Computed values

BaIr8P4 [I4/m], (110) surface, 22.0 Å film | GGA-PBEsol | surface energy 2.09 J/m2
K₃LaBr₆ [R3̄], Na atom occupying a K lattice site (site 1 of 2), 1 in 12 | r2SCAN+rVV10 | substitution energy 0.46 eV